First-principles data

BaRa2Ga3Si3H3 [#146], lattice parameters set to BaRa2Al3Si3H3 values by revPBE0 => computed band-gap energy 1.73 eV
double perovskite Ba2CdWO6 [#225] by HSE06 => computed band-gap energy 4.04 eV